First-principles data

compound & space group & case & method & remark & result \\
\hline
trigonal Ta₂C & P3̄m1 & Ru on the Ta site (RuTa) & RPBE on r2SCAN geometries & not checked against measurements & dissolution energy of Ru with elemental bulk Ru and Ta as reference states 1.62 eV \\
reaction Al(N(CH3)2)(Me-amd)* → Al(Me-amd)* + N(CH3)2* on Al-terminated RuAl(100) & - & Me-amd: N,N'-dimethylacetamidinate & rev-vdW-DF2 & - & Al–N distance in the transition state, breaking bond 3.01 angstrom; absolute value of the transition-state imaginary frequency, frozen slab 133 cm^-1; Bader charge on the adsorbate in the transition state (net) -1.24 e; zero-point energy contribution to the forward activation barrier -0.04 eV \\
low-density a-InGaZnO₄ model with ρ = 5.53 g·cm⁻³ & - & O atom (neighbours Zn at 1.98 Å (which has 4 O), In at 2.06 Å (5 O), In at 2.07 Å (5 O), In at 2.48 Å (6 O); 2.63 Å from the defect) at an O vacancy holding one H (charge +1; as H on metal; the missing O was bonded to 3 In and 1 Ga; nearest metals Ga at 1.9 Å, In at 2.2 Å, In at 2.4 Å, In at 2.6 Å and Zn at 3.3 Å) & r2SCAN ΔSCF & not checked against measurements; a learned potential made the glass; includes a lasting rearrangement of the glass; without the cell's charged background, about 0.2 eV higher per unit of positive charge & oxygen 1s core-level binding energy minus its mean value in the film without defects -0.06 eV \\
O₂* → 2 O* on acac-precovered Ir(111) (1.9 acac/nm²) & - & 1.61 nm² cell, acac: acetylacetonate & rev-vdW-DF2 & this method missed its lab check on clean surfaces' barriers; an adsorbed state may be short-lived; the barrier may be too high, as the path starts above the reactants' lowest state & E_a from the adsorbed reactant 0.34 eV \\
SiCl₂SiCl₃ on Si-terminated hexagonal MoSi₂(101̄1) & - & - & rev-vdW-DF2 & - & nearest-neighbour Si_ads–Mo_surf distance 2.60 angstrom; shortest bond between an Si atom of the adsorbate and an Si atom of the surface 2.87 angstrom; maximum Cl–Si bond distance in the adsorbate 2.15 angstrom; length of the Si–Si bond in the adsorbed state 2.39 angstrom \\
non-crystalline SiO₂ with 4.1 surface OH groups per square nanometer & - & reaction [C7H17NO2Si]H* + MoO2Cl2 → [C7H17NO2Si]MoO2Cl* + HCl at a full inhibitor layer of (3-aminopropyl)triethoxysilane (bound by APTES + H* → SiC7H18NO2* + C2H6O; 1.4 per nm²), surface cell area 1.45 nm² & r2SCAN+rVV10 & one patch of a glass that a learned potential made; the slab has a lower form & Bader net atomic charge of the reacting N at the saddle point -1.18 e; Bader net atomic charge of the reacting H at the saddle point 0.45 e; Bader net atomic charge of the reacting Mo at the saddle point 2.53 e; Bader net atomic charge of the reacting Cl at the saddle point -0.64 e \\
Σ51 (1 1 10)[1-10] symmetric tilt grain boundary in bcc Mo & - & - & r2SCAN & this method missed its lab check & specific grain boundary energy 1.812 J m-2; interface excess volume per area 0.17 angstrom \\
In-Ga-Zn oxide (amorphous, 1:1:4 metal atomic ratio) & - & O atom (neighbours Ga at 1.86 Å (which has 4 O), Zn at 1.94 Å (4 O), In at 2.21 Å (5 O); 2.61 Å from the defect) at an O vacancy (charge +2; the missing O was bonded to 2 In and 2 Zn; nearest metals Zn at 2.4 Å, In at 2.4 Å, In at 2.4 Å, Zn at 2.9 Å and Zn at 3.4 Å) & HSE06 on r2SCAN geometries & such values missed their lab check; a learned potential made the glass & ¹⁷O quadrupole coupling constant (C_Q) 4.89 MHz; EFG asymmetry parameter η 0.33 \\